Computed values

When an O atom (neighbours Zn at 1.97 Å (which has 4 O), In at 2.10 Å (6 O), In at 2.27 Å (5 O), In at 2.45 Å (6 O)) in amorphous InGaZnO4 (cooled at 3 K/ps) (defect-free, quenched sample 8, 1 eV broadening, energy scale calibrated to ZnO's measured peak) is calculated with r2SCAN with a full core hole (remark: such values missed their lab check; a learned potential made the glass), the onset energy of the oxygen K-edge NEXAFS spectrum at the 0.25 Mb level is 531.57 eV, the center of gravity of the O K-edge absorption from 528 to 548 eV is 538.22 eV, the O K-edge XAS peak position (1st of 4 peaks) is 533.4 eV, the O K-edge absorption peak energy (2nd of 4 peaks) is 536.5 eV, the oxygen K-edge NEXAFS peak position (3rd peak out of 4) is 542.4 eV and the 4th peak energy in O K-XANES (of 4 peaks) is 545.0 eV.

When an O atom (of a hydroxyl; neighbours Ga at 1.93 Å (which has 4 O), Zn at 2.13 Å (4 O), Zn at 2.19 Å (4 O); H at 0.993 Å; 0.99 Å from the defect) at interstitial H (charge +1; as a hydroxyl; nearest metals Zn at 2.4 Å, Ga at 2.5 Å, Zn at 2.6 Å, Ga at 2.6 Å and Zn at 2.8 Å) in amorphous gallium-zinc oxide (1:5 Ga:Zn) (convolved with a 1 eV broadening function, energies calibrated on the observed peak of ZnO) is calculated with r2SCAN with half a core hole (remark: such values missed their lab check; a learned potential made the glass), the onset energy of the oxygen K-edge NEXAFS spectrum at the 0.25 Mb level is 534.23 eV, the center of gravity of the O K-edge absorption from 528 to 548 eV is 540.05 eV and the O K-edge XAS peak position (only peak) is 539.7 eV.

When an O atom (of a hydroxyl; neighbours Ga at 2.01 Å (which has 5 O), Zn at 2.14 Å (4 O), In at 2.33 Å (6 O); H at 0.985 Å; 0.98 Å from the defect) at interstitial H (charge +1; as a hydroxyl; nearest metals Ga at 2.5 Å, Zn at 2.7 Å, In at 2.8 Å, Ga at 3.4 Å and Ga at 3.4 Å) in non-crystalline In–Ga–Zn oxide with [In]:[Ga]:[Zn] = 1:3:2 (convolved with a 1 eV broadening function, energies calibrated on the observed peak of ZnO) is calculated with r2SCAN with half a core hole (remark: such values missed their lab check; a learned potential made the glass), the onset energy of the oxygen K-edge NEXAFS spectrum at the 0.25 Mb level is 533.68 eV, the center of gravity of the O K-edge absorption from 528 to 548 eV is 539.78 eV, the O K-edge XAS peak position (1st of 3 peaks) is 536.0 eV, the O K-edge absorption peak energy (2nd of 3 peaks) is 538.3 eV and the oxygen K-edge NEXAFS peak position (3rd peak out of 3) is 544.5 eV.

When an O atom (neighbours Ga at 1.82 Å (which has 4 O), In at 2.07 Å (5 O), In at 2.09 Å (6 O)) in amorphous indium-gallium oxide (1:1 In:Ga) (defect-free, melt-quenched sample 7, broadened by 1 eV, energy scale aligned to the experimental peak of ZnO) is calculated with r2SCAN with half a core hole (remark: such values missed their lab check; a learned potential made the glass), the onset energy of the oxygen K-edge NEXAFS spectrum at the 0.25 Mb level is 532.05 eV, the center of gravity of the O K-edge absorption from 528 to 548 eV is 539.02 eV, the O K-edge XAS peak position (1st of 4 peaks) is 533.7 eV, the O K-edge absorption peak energy (2nd of 4 peaks) is 538.3 eV, the oxygen K-edge NEXAFS peak position (3rd peak out of 4) is 544.7 eV and the 4th peak energy in O K-XANES (of 4 peaks) is 547.0 eV.

When an O atom (neighbours Ga at 1.90 Å (which has 4 O), Ga at 1.90 Å (4 O), Ga at 2.01 Å (5 O), Zn at 2.22 Å (5 O); 2.72 Å from the defect) at an O vacancy (charge +2; the missing O was bonded to 2 Ga and 1 Zn; nearest metals Zn at 2.4 Å, Ga at 2.5 Å, Ga at 2.8 Å, Ga at 2.9 Å and Zn at 3.3 Å) in amorphous gallium-zinc oxide (2:1 Ga:Zn) (convolved with a 1 eV broadening function, energies calibrated on the observed peak of ZnO) is calculated with LAK with a full core hole on r2SCAN geometries (remark: such values missed their lab check; a learned potential made the glass), the onset energy of the oxygen K-edge NEXAFS spectrum at the 0.25 Mb level is 532.75 eV, the center of gravity of the O K-edge absorption from 528 to 548 eV is 538.79 eV, the O K-edge XAS peak position (1st of 4 peaks) is 534.5 eV, the O K-edge absorption peak energy (2nd of 4 peaks) is 537.2 eV, the oxygen K-edge NEXAFS peak position (3rd peak out of 4) is 539.4 eV and the 4th peak energy in O K-XANES (of 4 peaks) is 542.9 eV.

We ran r2SCAN with half a core hole on an O atom (of a hydroxyl; neighbours In at 2.19 Å (which has 6 O), In at 2.34 Å (6 O), In at 2.49 Å (6 O); H at 0.979 Å; 0.98 Å from the defect) at interstitial H (charge +1; as a hydroxyl; nearest metals In at 2.5 Å, In at 2.7 Å, In at 2.7 Å, In at 2.8 Å and In at 2.9 Å) in amorphous indium-gallium oxide (2:1 In:Ga) (convolved with a 1 eV broadening function, energies calibrated on the observed peak of ZnO) (remark: such values missed their lab check; a learned potential made the glass) and found that its onset energy of the oxygen K-edge NEXAFS spectrum at the 0.25 Mb level is 532.63 eV, its center of gravity of the O K-edge absorption from 528 to 548 eV is 539.71 eV, its O K-edge XAS peak position (1st of 3 peaks) is 534.1 eV, its O K-edge absorption peak energy (2nd of 3 peaks) is 540.1 eV and its oxygen K-edge NEXAFS peak position (3rd peak out of 3) is 547.2 eV.

We ran r2SCAN with a full core hole on the mean spectrum of 64 random O atoms in non-crystalline In–Ga–Zn oxide with [In]:[Ga]:[Zn] = 2:3:1 (no defects, spectrum broadened by 1 eV and calibrated in energy to the experimental ZnO peak) (remark: such values missed their lab check; a learned potential made the glass) and found that its onset energy of the oxygen K-edge NEXAFS spectrum at the 0.25 Mb level is 532.12 eV, its center of gravity of the O K-edge absorption from 528 to 548 eV is 538.57 eV and its O K-edge XAS peak position (only peak) is 534.3 eV.

We ran r2SCAN with half a core hole on an O atom (neighbours Zn at 1.92 Å (which has 4 O), Zn at 1.95 Å (4 O), Zn at 2.02 Å (4 O), In at 2.15 Å (6 O)) in amorphous indium-zinc oxide (1:3 In:Zn) (defect-free, melt-quenched sample 6, broadened by 1 eV, energy scale aligned to the experimental peak of ZnO) (remark: such values missed their lab check; a learned potential made the glass) and found that its onset energy of the oxygen K-edge NEXAFS spectrum at the 0.25 Mb level is 531.88 eV, its center of gravity of the O K-edge absorption from 528 to 548 eV is 538.79 eV, its O K-edge XAS peak position (1st of 2 peaks) is 534.0 eV and its O K-edge absorption peak energy (2nd of 2 peaks) is 538.4 eV.

When an O atom (neighbours Zn at 1.97 Å (which has 4 O), Zn at 2.01 Å (4 O), In at 2.15 Å (6 O), Zn at 2.20 Å (4 O); 3.18 Å from the defect) at an O vacancy (charge 0; the missing O was bonded to 2 In and 2 Zn; nearest metals In at 1.7 Å, Zn at 2.1 Å, Zn at 2.4 Å, In at 2.6 Å and Zn at 3.2 Å) in amorphous indium-zinc oxide (1:2 In:Zn) (convolved with a 1 eV broadening function, energies calibrated on the observed peak of ZnO) is calculated with r2SCAN with half a core hole (remark: such values missed their lab check; a learned potential made the glass; it may ionize in a larger cell), the onset energy of the oxygen K-edge NEXAFS spectrum at the 0.25 Mb level is 531.30 eV, the center of gravity of the O K-edge absorption from 528 to 548 eV is 538.59 eV, the O K-edge XAS peak position (1st of 5 peaks) is 533.0 eV, the O K-edge absorption peak energy (2nd of 5 peaks) is 534.5 eV, the oxygen K-edge NEXAFS peak position (3rd peak out of 5) is 536.6 eV and the 4th peak energy in O K-XANES (of 5 peaks) is 538.9 eV.

When an O atom (neighbours Ga at 1.80 Å (which has 4 O), Ga at 1.83 Å (4 O), In at 2.22 Å (4 O); 3.0 Å from the defect) at an O vacancy (charge 0; the missing O was bonded to 1 In and 3 Ga; nearest metals In at 1.8 Å, Ga at 1.9 Å, Ga at 2.3 Å, Ga at 2.3 Å and Ga at 3.2 Å) in amorphous indium-gallium oxide (1:2 In:Ga) (convolved with a 1 eV broadening function, energies calibrated on the observed peak of ZnO) is calculated with r2SCAN with half a core hole (remark: such values missed their lab check; a learned potential made the glass), the onset energy of the oxygen K-edge NEXAFS spectrum at the 0.25 Mb level is 532.05 eV, the center of gravity of the O K-edge absorption from 528 to 548 eV is 539.36 eV, the O K-edge XAS peak position (1st of 4 peaks) is 534.3 eV, the O K-edge absorption peak energy (2nd of 4 peaks) is 536.7 eV, the oxygen K-edge NEXAFS peak position (3rd peak out of 4) is 538.7 eV and the 4th peak energy in O K-XANES (of 4 peaks) is 546.0 eV.

We ran LAK with a full core hole on r2SCAN geometries on an O atom (of a hydroxyl; neighbours Ga at 1.85 Å (which has 4 O), Ga at 1.88 Å (4 O); H at 1.028 Å; 1.03 Å from the defect) at interstitial H (charge +1; as a hydroxyl; nearest metals Ga at 2.4 Å, Ga at 2.5 Å, Ga at 2.5 Å, Zn at 2.6 Å and Zn at 2.7 Å) in amorphous Ga-Zn oxide (Ga:Zn = 1:1) (1 eV broadening, energy scale calibrated to ZnO's measured peak) (remark: such values missed their lab check; a learned potential made the glass) and found that its onset energy of the oxygen K-edge NEXAFS spectrum at the 0.25 Mb level is 534.27 eV, its center of gravity of the O K-edge absorption from 528 to 548 eV is 539.76 eV, its O K-edge XAS peak position (1st of 2 peaks) is 535.7 eV and its O K-edge absorption peak energy (2nd of 2 peaks) is 540.0 eV.

When an O atom (neighbours Ga at 1.83 Å (which has 4 O), Zn at 1.93 Å (4 O), In at 2.16 Å (5 O)) in amorphous In-Ga-Zn oxide (In:Ga:Zn = 3:1:1) (defect-free, quenched sample 6, 1 eV broadening, energy scale calibrated to ZnO's measured peak) is calculated with r2SCAN with a full core hole (remark: such values missed their lab check; a learned potential made the glass), the onset energy of the oxygen K-edge NEXAFS spectrum at the 0.25 Mb level is 531.85 eV, the center of gravity of the O K-edge absorption from 528 to 548 eV is 538.72 eV, the O K-edge XAS peak position (1st of 2 peaks) is 534.3 eV and the O K-edge absorption peak energy (2nd of 2 peaks) is 538.3 eV.

We ran r2SCAN with a full core hole on an O atom (of a hydroxyl; neighbours Ga at 1.94 Å (which has 5 O), Ga at 2.03 Å (6 O), Zn at 2.10 Å (4 O); H at 0.973 Å; 0.97 Å from the defect) at interstitial H (charge +1; as a hydroxyl; nearest metals Ga at 2.5 Å, Zn at 2.6 Å, Zn at 2.7 Å, Ga at 2.8 Å and Zn at 3.0 Å) in amorphous gallium-zinc oxide (1:2 Ga:Zn) (convolved with a 1 eV broadening function, energies calibrated on the observed peak of ZnO) (remark: such values missed their lab check; a learned potential made the glass; includes a lasting rearrangement of the glass) and found that its onset energy of the oxygen K-edge NEXAFS spectrum at the 0.25 Mb level is 534.15 eV, its center of gravity of the O K-edge absorption from 528 to 548 eV is 540.01 eV, its O K-edge XAS peak position (1st of 3 peaks) is 536.3 eV, its O K-edge absorption peak energy (2nd of 3 peaks) is 541.1 eV and its oxygen K-edge NEXAFS peak position (3rd peak out of 3) is 543.9 eV.

We ran r2SCAN with a full core hole on an O atom (neighbours In at 2.03 Å (which has 5 O), In at 2.08 Å (3 O), In at 2.09 Å (5 O); 2.55 Å from the defect) at an O vacancy (charge 0; the missing O was bonded to 3 In; nearest metals In at 1.5 Å, In at 2.2 Å, In at 2.6 Å, In at 3.5 Å and Zn at 3.5 Å) in non-crystalline In–Ga–Zn oxide with [In]:[Ga]:[Zn] = 5:1:6 (convolved with a 1 eV broadening function, energies calibrated on the observed peak of ZnO) (remark: such values missed their lab check; a learned potential made the glass; includes a lasting rearrangement of the glass) and found that its onset energy of the oxygen K-edge NEXAFS spectrum at the 0.25 Mb level is 530.94 eV, its center of gravity of the O K-edge absorption from 528 to 548 eV is 538.68 eV, its O K-edge XAS peak position (1st of 4 peaks) is 533.6 eV, its O K-edge absorption peak energy (2nd of 4 peaks) is 537.8 eV, its oxygen K-edge NEXAFS peak position (3rd peak out of 4) is 540.9 eV and its 4th peak energy in O K-XANES (of 4 peaks) is 543.5 eV.

We ran r2SCAN with a full core hole on the mean spectrum of 8 random O atoms in amorphous In-Ga-Zn oxide (In:Ga:Zn = 1:4:1) (defect-free, quenched sample 5, 1 eV broadening, energy scale calibrated to ZnO's measured peak) (remark: such values missed their lab check; a learned potential made the glass) and found that its onset energy of the oxygen K-edge NEXAFS spectrum at the 0.25 Mb level is 532.37 eV, its center of gravity of the O K-edge absorption from 528 to 548 eV is 538.60 eV and its O K-edge XAS peak position (only peak) is 534.5 eV.

We ran LAK with a full core hole on r2SCAN geometries on an O atom (neighbours Zn at 1.84 Å (which has 4 O), Zn at 1.87 Å (5 O), Zn at 1.93 Å (5 O)) in non-crystalline In–Ga–Zn oxide with [In]:[Ga]:[Zn] = 1:3:6 (defect-free, melt-quenched sample 8, broadened by 1 eV, energy scale aligned to the experimental peak of ZnO) (remark: such values missed their lab check; a learned potential made the glass) and found that its onset energy of the oxygen K-edge NEXAFS spectrum at the 0.25 Mb level is 531.62 eV, its center of gravity of the O K-edge absorption from 528 to 548 eV is 538.66 eV, its O K-edge XAS peak position (1st of 3 peaks) is 534.6 eV, its O K-edge absorption peak energy (2nd of 3 peaks) is 541.4 eV and its oxygen K-edge NEXAFS peak position (3rd peak out of 3) is 543.8 eV.

When an O atom (neighbours Zn at 1.89 Å (which has 4 O), Zn at 1.92 Å (4 O), Zn at 1.95 Å (4 O), Zn at 2.39 Å (5 O)) in amorphous indium-zinc oxide (1:5 In:Zn) (defect-free, melt-quenched sample 2, broadened by 1 eV, energy scale aligned to the experimental peak of ZnO) is calculated with r2SCAN with a full core hole (remark: such values missed their lab check; a learned potential made the glass), the onset energy of the oxygen K-edge NEXAFS spectrum at the 0.25 Mb level is 531.79 eV, the center of gravity of the O K-edge absorption from 528 to 548 eV is 538.48 eV, the O K-edge XAS peak position (1st of 3 peaks) is 533.7 eV, the O K-edge absorption peak energy (2nd of 3 peaks) is 537.3 eV and the oxygen K-edge NEXAFS peak position (3rd peak out of 3) is 542.6 eV.

We ran r2SCAN with a full core hole on an O atom (neighbours Ga at 1.88 Å (which has 4 O), In at 2.22 Å (6 O), In at 2.23 Å (6 O), In at 2.35 Å (6 O)) in non-crystalline In–Ga–Zn oxide with [In]:[Ga]:[Zn] = 3:2:1 (defect-free, melt-quenched sample 1, broadened by 1 eV, energy scale aligned to the experimental peak of ZnO) (remark: such values missed their lab check; a learned potential made the glass) and found that its onset energy of the oxygen K-edge NEXAFS spectrum at the 0.25 Mb level is 532.16 eV, its center of gravity of the O K-edge absorption from 528 to 548 eV is 538.20 eV, its O K-edge XAS peak position (1st of 2 peaks) is 534.1 eV and its O K-edge absorption peak energy (2nd of 2 peaks) is 538.6 eV.

When an O atom (neighbours Ga at 1.89 Å (which has 4 O), Ga at 1.93 Å (4 O), Ga at 1.98 Å (4 O); 2.02 Å from the defect) at an O vacancy (charge +2; the missing O was bonded to 3 Ga; nearest metals Ga at 2.3 Å, Ga at 2.3 Å, Ga at 2.5 Å, Ga at 3.1 Å and Ga at 3.1 Å) in amorphous Ga₂O₃ (a-Ga₂O₃) (convolved with a 1 eV broadening function, energies calibrated on the observed peak of ZnO) is calculated with r2SCAN with half a core hole (remark: such values missed their lab check; a learned potential made the glass), the onset energy of the oxygen K-edge NEXAFS spectrum at the 0.25 Mb level is 532.77 eV, the center of gravity of the O K-edge absorption from 528 to 548 eV is 538.91 eV, the O K-edge XAS peak position (1st of 3 peaks) is 534.5 eV, the O K-edge absorption peak energy (2nd of 3 peaks) is 538.0 eV and the oxygen K-edge NEXAFS peak position (3rd peak out of 3) is 543.8 eV.

We ran r2SCAN with half a core hole on an O atom (neighbours In at 2.04 Å (which has 4 O), In at 2.16 Å (5 O), In at 2.17 Å (6 O)) in non-crystalline In–Ga–Zn oxide with [In]:[Ga]:[Zn] = 2:1:1 (defect-free, melt-quenched sample 7, broadened by 1 eV, energy scale aligned to the experimental peak of ZnO) (remark: such values missed their lab check; a learned potential made the glass) and found that its onset energy of the oxygen K-edge NEXAFS spectrum at the 0.25 Mb level is 530.86 eV, its center of gravity of the O K-edge absorption from 528 to 548 eV is 538.24 eV, its O K-edge XAS peak position (1st of 4 peaks) is 533.9 eV, its O K-edge absorption peak energy (2nd of 4 peaks) is 536.6 eV, its oxygen K-edge NEXAFS peak position (3rd peak out of 4) is 539.4 eV and its 4th peak energy in O K-XANES (of 4 peaks) is 544.5 eV.

We ran LAK with a full core hole on r2SCAN geometries on an O atom (neighbours Zn at 1.92 Å (which has 4 O), In at 2.05 Å (5 O), In at 2.12 Å (5 O); 2.47 Å from the defect) at an O vacancy (charge +2; the missing O was bonded to 3 In; nearest metals In at 2.2 Å, In at 2.4 Å, In at 2.7 Å, Zn at 2.9 Å and In at 3.4 Å) in amorphous indium-zinc oxide (5:1 In:Zn) (convolved with a 1 eV broadening function, energies calibrated on the observed peak of ZnO) (remark: such values missed their lab check; a learned potential made the glass) and found that its onset energy of the oxygen K-edge NEXAFS spectrum at the 0.25 Mb level is 530.93 eV, its center of gravity of the O K-edge absorption from 528 to 548 eV is 538.39 eV, its O K-edge XAS peak position (1st of 3 peaks) is 533.9 eV, its O K-edge absorption peak energy (2nd of 3 peaks) is 542.3 eV and its oxygen K-edge NEXAFS peak position (3rd peak out of 3) is 544.5 eV.

We ran r2SCAN with a full core hole on an O atom (neighbours In at 2.14 Å (which has 5 O), In at 2.19 Å (6 O), In at 2.28 Å (6 O)) in amorphous indium-gallium oxide (3:1 In:Ga) (defect-free, melt-quenched sample 6, broadened by 1 eV, energy scale aligned to the experimental peak of ZnO) (remark: such values missed their lab check; a learned potential made the glass) and found that its onset energy of the oxygen K-edge NEXAFS spectrum at the 0.25 Mb level is 531.09 eV, its center of gravity of the O K-edge absorption from 528 to 548 eV is 537.56 eV, its O K-edge XAS peak position (1st of 2 peaks) is 533.6 eV and its O K-edge absorption peak energy (2nd of 2 peaks) is 537.5 eV.

We ran r2SCAN with half a core hole on an O atom (neighbours Zn at 1.90 Å (which has 4 O), Zn at 1.99 Å (5 O), In at 2.18 Å (5 O), Ga at 2.19 Å (5 O)) in non-crystalline In–Ga–Zn oxide with [In]:[Ga]:[Zn] = 2:1:3 (defect-free, melt-quenched sample 2, broadened by 1 eV, energy scale aligned to the experimental peak of ZnO) (remark: such values missed their lab check; a learned potential made the glass) and found that its onset energy of the oxygen K-edge NEXAFS spectrum at the 0.25 Mb level is 531.82 eV, its center of gravity of the O K-edge absorption from 528 to 548 eV is 538.89 eV, its O K-edge XAS peak position (1st of 2 peaks) is 533.8 eV and its O K-edge absorption peak energy (2nd of 2 peaks) is 539.7 eV.

We ran r2SCAN with a full core hole on an O atom (neighbours Ga at 1.85 Å (which has 4 O), Ga at 1.90 Å (4 O), Ga at 1.94 Å (3 O); 2.88 Å from the defect) at an O vacancy (charge 0; the missing O was bonded to 2 Ga and 1 Zn; nearest metals Ga at 1.6 Å, Ga at 1.7 Å, Zn at 2.6 Å, Ga at 3.0 Å and Ga at 3.3 Å) in amorphous gallium-zinc oxide (5:1 Ga:Zn) (convolved with a 1 eV broadening function, energies calibrated on the observed peak of ZnO) (remark: such values missed their lab check; a learned potential made the glass) and found that its onset energy of the oxygen K-edge NEXAFS spectrum at the 0.25 Mb level is 533.25 eV, its center of gravity of the O K-edge absorption from 528 to 548 eV is 538.59 eV and its O K-edge XAS peak position (only peak) is 535.1 eV.

We ran r2SCAN with a full core hole on an O atom (neighbours Ga at 1.80 Å (which has 4 O), Ga at 1.83 Å (4 O), Zn at 1.94 Å (4 O)) in amorphous In-Ga-Zn oxide (In:Ga:Zn = 1:2:1) (defect-free, quenched sample 5, 1 eV broadening, energy scale calibrated to ZnO's measured peak) (remark: such values missed their lab check; a learned potential made the glass) and found that its onset energy of the oxygen K-edge NEXAFS spectrum at the 0.25 Mb level is 532.57 eV, its center of gravity of the O K-edge absorption from 528 to 548 eV is 538.98 eV, its O K-edge XAS peak position (1st of 2 peaks) is 535.7 eV and its O K-edge absorption peak energy (2nd of 2 peaks) is 541.3 eV.

We ran r2SCAN with half a core hole on an O atom (neighbours Ga at 1.87 Å (which has 4 O), Ga at 1.94 Å (5 O), Ga at 1.96 Å (5 O)) in amorphous In-Ga oxide (In:Ga = 1:5) (defect-free, quenched sample 7, 1 eV broadening, energy scale calibrated to ZnO's measured peak) (remark: such values missed their lab check; a learned potential made the glass) and found that its onset energy of the oxygen K-edge NEXAFS spectrum at the 0.25 Mb level is 532.55 eV, its center of gravity of the O K-edge absorption from 528 to 548 eV is 539.20 eV, its O K-edge XAS peak position (1st of 3 peaks) is 535.3 eV, its O K-edge absorption peak energy (2nd of 3 peaks) is 537.9 eV and its oxygen K-edge NEXAFS peak position (3rd peak out of 3) is 540.5 eV.

When an O atom (neighbours In at 2.02 Å (which has 5 O), In at 2.11 Å (6 O), In at 2.15 Å (6 O)) in non-crystalline In–Ga–Zn oxide with [In]:[Ga]:[Zn] = 2:2:1 (defect-free, melt-quenched sample 8, broadened by 1 eV, energy scale aligned to the experimental peak of ZnO) is calculated with LAK with a full core hole on r2SCAN geometries (remark: such values missed their lab check; a learned potential made the glass), the onset energy of the oxygen K-edge NEXAFS spectrum at the 0.25 Mb level is 530.96 eV, the center of gravity of the O K-edge absorption from 528 to 548 eV is 538.01 eV, the O K-edge XAS peak position (1st of 3 peaks) is 533.1 eV, the O K-edge absorption peak energy (2nd of 3 peaks) is 537.7 eV and the oxygen K-edge NEXAFS peak position (3rd peak out of 3) is 544.3 eV.

When an O atom (neighbours In at 2.08 Å (which has 5 O), In at 2.12 Å (6 O), In at 2.18 Å (6 O)) in amorphous In-Zn oxide (In:Zn = 2:1) (defect-free, quenched sample 8, 1 eV broadening, energy scale calibrated to ZnO's measured peak) is calculated with LAK with a full core hole on r2SCAN geometries (remark: such values missed their lab check; a learned potential made the glass), the onset energy of the oxygen K-edge NEXAFS spectrum at the 0.25 Mb level is 531.27 eV, the center of gravity of the O K-edge absorption from 528 to 548 eV is 538.15 eV, the O K-edge XAS peak position (1st of 2 peaks) is 533.4 eV and the O K-edge absorption peak energy (2nd of 2 peaks) is 538.2 eV.

When an O atom (neighbours Zn at 1.85 Å (which has 3 O), Zn at 2.01 Å (4 O), Zn at 2.07 Å (4 O), In at 2.09 Å (5 O); 3.67 Å from the defect) at an O vacancy (charge +2; the missing O was bonded to 1 In and 2 Zn; nearest metals Zn at 2.0 Å, In at 2.1 Å, Zn at 2.4 Å, Zn at 3.4 Å and Zn at 3.4 Å) in amorphous In-Zn oxide (In:Zn = 1:1) (1 eV broadening, energy scale calibrated to ZnO's measured peak) is calculated with LAK with a full core hole on r2SCAN geometries (remark: such values missed their lab check; a learned potential made the glass; includes a lasting rearrangement of the glass), the onset energy of the oxygen K-edge NEXAFS spectrum at the 0.25 Mb level is 531.57 eV, the center of gravity of the O K-edge absorption from 528 to 548 eV is 538.67 eV, the O K-edge XAS peak position (1st of 4 peaks) is 532.7 eV, the O K-edge absorption peak energy (2nd of 4 peaks) is 534.0 eV, the oxygen K-edge NEXAFS peak position (3rd peak out of 4) is 536.4 eV and the 4th peak energy in O K-XANES (of 4 peaks) is 545.6 eV.